Task: estimate the r²SCAN+D3(BJ) result for a neutral Te vacancy (site 1 of 2) in Sb3Te2S (P-3m1) (48-atom cell, from the pure elements) (remark: doubtful).
Answer: formation energy 1.55 eV

Q: What does DFT (PBEsol) give for neutral V_Cu in CaAuCu4 (F-43m) (24 atoms per supercell, pure elements as reference)?
A: The formation energy is 0.79 eV.

Q: What does r²SCAN+D3(BJ)+SOC give for neutral V_S (site 6 of 8) in W2TiMoS8 (P3m1) (48 atoms per supercell, pure elements as reference) (remark: doubtful: it includes the strain energy of another functional's geometry)?
A: The formation energy is 3.70 eV.

Task: estimate the r2SCAN meta-GGA result for neutral V_F in Cs2TeO2F4 (C2/m) (36 atoms per supercell, pure elements as reference).
Answer: formation energy 4.05 eV

Q: What does MS1 give for neutral V_Nb (site 1 of 5) in Nb5WCN5 (Cm) (36 atoms per supercell, pure elements as reference) (remark: doubtful: it includes the strain energy of another functional's geometry)?
A: The formation energy is 2.53 eV.

Q: What does r2SCAN meta-GGA give for neutral Te_Sc (next to 1 As, 2 Ge and 3 Te) in Sc6GeAs2Te3 (P-1) (36 atoms per supercell, pure elements as reference)?
A: The formation energy is 3.57 eV.

Task: estimate the MS1 result for neutral Pt_Te (site 3 of 4) in Pt4SSe3Te4 (Pm) (24 atoms per supercell, pure elements as reference) (remark: doubtful: it includes the strain energy of another functional's geometry).
Answer: formation energy 1.53 eV

Q: What does MACE-MPA-0 (machine-learned potential) give for neutral Ir_Ti in TiIrAl3 (Pm-3m) (30 atoms per supercell, pure elements as reference)?
A: The formation energy is -0.26 eV.

Q: What does PET-OMAD-S+D3(BJ) (machine-learned potential) give for a neutral Sb vacancy (site 3 of 3) in a sheet of BiSb3SeTe5 (20-atom cell, from the pure elements)?
A: The formation energy is 1.31 eV.

Q: What does WC give for neutral Sn_Co (10-fold site) in HfCoSn (P-62c) (36 atoms per supercell, pure elements as reference) (remark: doubtful: it includes the strain energy of another functional's geometry)?
A: The formation energy is 1.83 eV.

Q: What does r2SCAN meta-GGA give for neutral V_Al in MnAl2 (Fddd) (Al-rich environment, 24 atoms per supercell)?
A: The formation energy is 1.21 eV.

Q: What does r2SCAN meta-GGA give for neutral Hf_Zr in HfZr2TiO8 (C2/m) (36 atoms per supercell, pure elements as reference) (remark: doubtful: two programs disagree under PBEsol)?
A: The formation energy is -0.25 eV.

Task: estimate the PET-OMAD-S+D3(BJ) (machine-learned potential) result for neutral V_P (site 1 of 2) in Ga5AlP2As4 (Pmm2) (24 atoms per supercell, pure elements as reference).
Answer: formation energy 2.75 eV

Q: What does HSE06 hybrid DFT give for neutral Hg_Zn (site 4 of 5) in HgZn5S6 (P3m1) (48 atoms per supercell, pure elements as reference) (remark: doubtful: it includes the strain energy of another functional's geometry)?
A: The formation energy is 1.77 eV.

Q: What does DFT (PBEsol) give for neutral Na_Zn (site 2 of 3) in KNaZn3O4 (Cm) (27 atoms per supercell, pure elements as reference)?
A: The formation energy is 1.17 eV.

Q: What does r2SCAN meta-GGA give for neutral V_Ta (next to 8 Ta) in Ti2Ta5Nb (I4/mmm) (32 atoms per supercell, pure elements as reference)?
A: The formation energy is 2.66 eV.

Q: What does DFT (PBEsol) give for neutral V_Al in Na2H4AlO4Cl (P4/nmm) (48 atoms per supercell, pure elements as reference)?
A: The formation energy is 8.52 eV.

Task: estimate the HSE06 hybrid DFT result for neutral La_Au in SrLaAuSTe2 (Cmcm) (36 atoms per supercell, pure elements as reference) (remark: doubtful: it includes the strain energy of another functional's geometry).
Answer: formation energy -0.21 eV

Q: What does HSE06 hybrid DFT give for neutral Pb_Cd (site 1 of 4) in PbCd2Te3 (P1) (36 atoms per supercell, pure elements as reference) (remark: doubtful: it includes the strain energy of another functional's geometry)?
A: The formation energy is 0.66 eV.

Task: estimate the r²SCAN+rVV10 result for a neutral La vacancy (20-fold site) in LaPtNi2 (C2/m) (36-atom cell, from the pure elements) (remark: doubtful: it includes the strain energy of another functional's geometry).
Answer: formation energy 2.67 eV

Task: estimate the HSE06 hybrid DFT result for neutral V_Pt (next to 12 Ni) in MnPt3Ni8 (P2/m) (24 atoms per supercell, pure elements as reference) (remark: doubtful: it includes the strain energy of another functional's geometry).
Answer: formation energy 2.32 eV

Task: estimate the DFT-LDA result for a neutral As vacancy (site 1 of 3) in GaAl5P3As3 (Pmm2) (24-atom cell, from the pure elements) (remark: doubtful: it includes the strain energy of another functional's geometry).
Answer: formation energy 4.00 eV

Task: estimate the DFT (PBEsol) result for neutral V_Ba (10-fold site) in Ba2As (Pnma) (As-rich environment, 24 atoms per supercell).
Answer: formation energy -1.10 eV

Q: What does HSE06 hybrid DFT give for neutral V_Ga (9-fold site) in CoGa5 (I4/mcm) (Co-rich environment, 24 atoms per supercell) (remark: doubtful: it includes the strain energy of another functional's geometry)?
A: The formation energy is 0.46 eV.

Q: What does MACE-MPA-0 (machine-learned potential) give for neutral V_W in Co2WSi3 (P-4m2) (24 atoms per supercell, pure elements as reference)?
A: The formation energy is 0.59 eV.

Q: What does LAK give for neutral V_S (next to 1 Mo and 2 Sn) in a sheet of SnWMoS6 (27 atoms per supercell, pure elements as reference) (remark: doubtful: it includes the strain energy of another functional's geometry)?
A: The formation energy is 1.02 eV.

Q: What does MACE-MPA-0 (machine-learned potential) give for neutral Se_Ru in RuSeTe (P213) (24 atoms per supercell, pure elements as reference)?
A: The formation energy is 2.77 eV.

Q: What does HSE06 hybrid DFT give for neutral V_Ru in ScRuRh2B (P4/mmm) (30 atoms per supercell, pure elements as reference) (remark: doubtful: it includes the strain energy of another functional's geometry)?
A: The formation energy is 1.21 eV.

Task: estimate the DFT (PBEsol) result for neutral As_Al (site 1 of 3) in Ga4Al3P4As3 (Imm2) (28 atoms per supercell, pure elements as reference).
Answer: formation energy 2.55 eV

Task: estimate the N12 result for neutral V_O in YRuPO (P4/nmm) (32 atoms per supercell, pure elements as reference) (remark: doubtful: it includes the strain energy of another functional's geometry).
Answer: formation energy 5.17 eV

Task: estimate the HSE06 hybrid DFT result for neutral B_i in TaSnSe2 (P63/mmc) (32 atoms per supercell, pure elements as reference) (remark: doubtful: it includes the strain energy of another functional's geometry).
Answer: formation energy 2.16 eV

Q: What does MS-PBEl give for neutral O_i in Ga7AlAs2Sb6 (Cm) (32 atoms per supercell, pure elements as reference) (remark: doubtful: it includes the strain energy of another functional's geometry)?
A: The formation energy is -1.78 eV.